First-principles data

O-loss channel forming Mo(O)HCl⁻ in DEA to gaseous MoO₂HCl by B2GP-PLYP-D3(BJ)//ωB97X-D3(BJ) (remark: not checked against measurements) -> thermodynamic threshold energy at 0 K 4.92 eV
gas-phase electron-impact dissociative ionization BFBr₂ + e⁻ → Br⁺ + BFBr + 2e⁻ by CCSD(T)//ωB97X-D3(BJ) (remark: not checked against measurements) -> thermodynamic threshold energy at 0 K 15.94 eV
reaction Ru(OH)₃(g) + e⁻ → Ru(OH)₂⁻(g) + OH(g) by B2GP-PLYP-D3(BJ)//ωB97X-D3(BJ) (remark: not checked against measurements) -> thermodynamic threshold energy at 0 K 1.46 eV
O⁻ formation via the gas-phase ion-pair process NbO + e → O⁻ + Nb⁺ + e by PBE0-D3(BJ)//ωB97X-D3(BJ) (remark: not checked against measurements; an atom's spin-orbit lowering may be too small) -> thermodynamic threshold energy at 0 K 12.84 eV